DFT results

Task: estimate the DFT (PBE) result for a (100)-oriented surface of tetragonal Co2HfSi2 in I4/mmm (thickness t = 3.7 Å).
Answer: near-Fermi-level density of states (DOS, window half-width ≈ 0.2 eV) 0.832 states/eV per atom

Task: estimate the DFT-LDA result for a (010)-oriented surface of monoclinic IrPd3 in P21/m (thickness t = 7.7 Å).
Answer: near-Fermi-level density of states (DOS, window half-width ≈ 0.2 eV) 1.643 states/eV per atom

Task: estimate the DFT-LDA result for the (010) surface of PtNiSi2 in Pmc21 (5.7 Å film).
Answer: near-Fermi-level density of states (DOS, window half-width ≈ 0.2 eV) 0.581 states/eV per atom

Q: What does DFT-LDA give for the (100) surface of Zr3Ga2 in P4/mbm (3.6 Å film)?
A: The near-Fermi-level density of states (DOS, window half-width ≈ 0.2 eV) is 1.586 states/eV per atom.

Q: What does r2SCAN+SOC give for the (10-10) surface of ZrTa2C3 in P-3m1 (11.0 Å film)?
A: The near-Fermi-level density of states (DOS, window half-width ≈ 0.2 eV) is 0.261 states/eV per atom.

Q: What does DFT (r2SCAN) give for the (010) surface of TaNbAsP in Imm2 (5.1 Å film)?
A: The near-Fermi-level density of states (DOS, window half-width ≈ 0.2 eV) is 0.858 states/eV per atom.

Task: estimate the DFT (r2SCAN) result for β-cobalt (remark: doubtful).
Answer: near-Fermi-level density of states (DOS, window half-width ≈ 0.2 eV) 2.014 states/eV per atom and mean Fermi speed 3.243 10⁵ m/s

Task: estimate the r2SCAN+SOC result for a (11-20)-oriented surface of hexagonal MoRu in P-6m2 (thickness t = 5.5 Å).
Answer: near-Fermi-level density of states (DOS, window half-width ≈ 0.2 eV) 1.042 states/eV per atom

Task: estimate the DFT (PBE) result for CaF2-type cobalt disilicide.
Answer: near-Fermi-level density of states (DOS, window half-width ≈ 0.2 eV) 0.339 states/eV per atom and mean Fermi speed 7.540 10⁵ m/s

Task: estimate the DFT-LDA result for orthorhombic NbO4Ti in Cmmm.
Answer: near-Fermi-level density of states (DOS, window half-width ≈ 0.2 eV) 0.564 states/eV per atom

Task: estimate the rev-vdW-DF2 result for a slab cut parallel to the (110) plane of Ag2CdLi (thickness: approx. 9 Å).
Answer: near-Fermi-level density of states (DOS, window half-width ≈ 0.2 eV) 0.386 states/eV per atom

Q: What does DFT (PBE) give for the (100) surface of PtNiAl2 in Pmn21 (6.2 Å film)?
A: The near-Fermi-level density of states (DOS, window half-width ≈ 0.2 eV) is 0.459 states/eV per atom.

Task: estimate the DFT (PBEsol) result for a slab cut parallel to the (11-20) plane of C2WZr (thickness ≈ 9 Å, indices referred to the ordered cell, Ta substituted for the outermost W).
Answer: near-Fermi-level density of states (DOS, window half-width ≈ 0.2 eV) 0.497 states/eV per atom

Task: estimate the DFT (PBEsol) result for orthorhombic platinum silicide in Pnma.
Answer: near-Fermi-level density of states (DOS, window half-width ≈ 0.2 eV) 0.232 states/eV per atom

Q: What does MS2 give for a slab cut parallel to the (110) plane of HfRu (thickness ~9 Å, Zr replacing the outermost Hf atoms)?
A: The near-Fermi-level density of states (DOS, window half-width ≈ 0.2 eV) is 0.691 states/eV per atom.

Q: What does DFT-LDA give for an atomically thin sheet of monoclinic NbS4W in Cm (layer count 1)?
A: The near-Fermi-level density of states (DOS, window half-width ≈ 0.2 eV) is 0.462 states/eV per atom.

Q: What does r2SCAN+rVV10 give for a (001)-oriented surface of orthorhombic Bi2Ca in Cmcm (thickness t = 9.1 Å) (remark: doubtful)?
A: The near-Fermi-level density of states (DOS, window half-width ≈ 0.2 eV) is 0.484 states/eV per atom.

Q: What does DFT (r2SCAN) give for a (100)-oriented surface of D022 NbPd3 (thickness t = 7.8 Å)?
A: The near-Fermi-level density of states (DOS, window half-width ≈ 0.2 eV) is 0.853 states/eV per atom.

Task: estimate the optB88-vdW result for Nb2Cr2CN in P4mm.
Answer: near-Fermi-level density of states (DOS, window half-width ≈ 0.2 eV) 0.417 states/eV per atom

Task: estimate the DFT (PBE) result for the (10-11) surface of corundum-type Ti2O3 in R-3c (8.3 Å film).
Answer: near-Fermi-level density of states (DOS, window half-width ≈ 0.2 eV) 0.484 states/eV per atom

Q: What does DFT (PBEsol) give for a (100)-oriented surface of tetragonal LaNi2P2 in I4/mmm (thickness t = 4.0 Å)?
A: The near-Fermi-level density of states (DOS, window half-width ≈ 0.2 eV) is 0.587 states/eV per atom.

Task: estimate the DFT (PBE) result for monoclinic NbW6 in C2/m.
Answer: near-Fermi-level density of states (DOS, window half-width ≈ 0.2 eV) 0.380 states/eV per atom

Q: What does DFT (PBE) give for a (10-10)-oriented surface of rhombohedral cobalt aluminide in R-3m (thickness t = 3.9 Å)?
A: The near-Fermi-level density of states (DOS, window half-width ≈ 0.2 eV) is 1.036 states/eV per atom, the DOS spin polarization near EF is -45.21 % and the largest on-site spin moment is 1.389 μ_B.

Q: What does DFT-LDA give for a sheet of TiVS4 in P2/m (1 layer)?
A: The near-Fermi-level density of states (DOS, window half-width ≈ 0.2 eV) is 0.599 states/eV per atom.